Computed values

Calculations on hole transport in SrMg₂Sb₂ in P3̄m1, No. 164 with HSE06+SOC yield a Seebeck coefficient at 600 K and a carrier concentration of 1e+18 cm⁻³ of 522 uV/K, a Seebeck coefficient at 600 K and a carrier concentration of 1e+19 cm⁻³ of 326 uV/K, a Seebeck coefficient at 600 K and a carrier concentration of 1e+20 cm⁻³ of 149 uV/K and a Seebeck coefficient at 600 K and a carrier concentration of 1e+21 cm⁻³ of 47 uV/K. With r2SCAN+SOC, we obtain for electrons in the conduction band of LuAgSi in P6̄2m, No. 189 (remark: The undoped crystal's own electrons and holes change the coefficient by 10 μV/K or more up to 10²⁰ per cm³ at 300 K, up to 10²¹ at 600 K and up to 10²¹ at 900 K, and the second set's often at heavier doping and lower temperature too. Those values hang on the overlap, and on giving electrons and holes the same relaxation time. r2SCAN can close a real gap. HSE06 gives these bands no gap) a Seebeck coefficient at 600 K and a carrier concentration of 1e+18 cm⁻³ of -11 uV/K, a Seebeck coefficient at 600 K and a carrier concentration of 1e+19 cm⁻³ of -11 uV/K, a Seebeck coefficient at 600 K and a carrier concentration of 1e+20 cm⁻³ of -13 uV/K and a Seebeck coefficient at 600 K and a carrier concentration of 1e+21 cm⁻³ of -21 uV/K. With r2SCAN+SOC, we obtain for hole transport in dysprosium oxysulfate (Dy₂O₂(SO₄)) in C2/c, No. 15 a Seebeck coefficient at 600 K and a carrier concentration of 1e+18 cm⁻³ of 829 uV/K, a Seebeck coefficient at 600 K and a carrier concentration of 1e+19 cm⁻³ of 631 uV/K, a Seebeck coefficient at 600 K and a carrier concentration of 1e+20 cm⁻³ of 432 uV/K and a Seebeck coefficient at 600 K and a carrier concentration of 1e+21 cm⁻³ of 233 uV/K. With HSE06+SOC, we obtain for holes in BaGaGeH in P3m1 a Seebeck coefficient at 600 K and a carrier concentration of 1e+18 cm⁻³ of 506 uV/K, a Seebeck coefficient at 600 K and a carrier concentration of 1e+19 cm⁻³ of 318 uV/K, a Seebeck coefficient at 600 K and a carrier concentration of 1e+20 cm⁻³ of 168 uV/K and a Seebeck coefficient at 600 K and a carrier concentration of 1e+21 cm⁻³ of 82 uV/K. Calculations on hole transport in TaPtAl in F4̄3m, No. 216 with r2SCAN+SOC (remark: The undoped crystal's own electrons and holes change the coefficient by 10 μV/K or more up to 10¹⁸ per cm³ at 600 K and up to 10¹⁹ at 900 K, and the second set's often at heavier doping and lower temperature too. Those values hang on the gap, and on giving electrons and holes the same relaxation time. HSE06 gives these bands a gap of 1.12 eV) yield a Seebeck coefficient at 600 K and a carrier concentration of 1e+18 cm⁻³ of 636 uV/K, a Seebeck coefficient at 600 K and a carrier concentration of 1e+19 cm⁻³ of 455 uV/K, a Seebeck coefficient at 600 K and a carrier concentration of 1e+20 cm⁻³ of 260 uV/K and a Seebeck coefficient at 600 K and a carrier concentration of 1e+21 cm⁻³ of 91 uV/K. With r2SCAN+SOC, we obtain for electrons in the conduction band of ordered Ba₀.₅Sr₀.₅O in R3̄m, No. 166 a Seebeck coefficient at 600 K and a carrier concentration of 1e+18 cm⁻³ of -609 uV/K, a Seebeck coefficient at 600 K and a carrier concentration of 1e+19 cm⁻³ of -412 uV/K, a Seebeck coefficient at 600 K and a carrier concentration of 1e+20 cm⁻³ of -220 uV/K and a Seebeck coefficient at 600 K and a carrier concentration of 1e+21 cm⁻³ of -72 uV/K. Calculations on hole transport in Li₇Sn₂ in Cmmm, No. 65 with r2SCAN+SOC (remark: The undoped crystal's own electrons and holes change the coefficient by 10 μV/K or more up to 10²⁰ per cm³ at 300 K, up to 10²¹ at 600 K and up to 10²¹ at 900 K, and the second set's often at heavier doping and lower temperature too. Those values, of which some even have their sign reversed, hang on the overlap, and on giving electrons and holes the same relaxation time. r2SCAN can close a real gap. HSE06 gives these bands no gap) yield a Seebeck coefficient at 600 K and a carrier concentration of 1e+18 cm⁻³ of -10 uV/K, a Seebeck coefficient at 600 K and a carrier concentration of 1e+19 cm⁻³ of -10 uV/K, a Seebeck coefficient at 600 K and a carrier concentration of 1e+20 cm⁻³ of -9 uV/K and a Seebeck coefficient at 600 K and a carrier concentration of 1e+21 cm⁻³ of -1 uV/K. Calculations on electrons in the conduction band of ordered BaTe₀.₅Se₁.₅ in Immm, No. 71 with r2SCAN+SOC (remark: The undoped crystal's own electrons and holes change the coefficient by 10 μV/K or more up to 10²¹ per cm³ at 300 K, up to 10²¹ at 600 K and up to 10²¹ at 900 K, and the second set's often at heavier doping and lower temperature too. Those values, of which some even have their sign reversed, hang on the overlap, and on giving electrons and holes the same relaxation time. r2SCAN can close a real gap. HSE06 gives these bands no gap) yield a Seebeck coefficient at 600 K and a carrier concentration of 1e+18 cm⁻³ of -1 uV/K, a Seebeck coefficient at 600 K and a carrier concentration of 1e+19 cm⁻³ of -1 uV/K, a Seebeck coefficient at 600 K and a carrier concentration of 1e+20 cm⁻³ of -1 uV/K and a Seebeck coefficient at 600 K and a carrier concentration of 1e+21 cm⁻³ of 2 uV/K.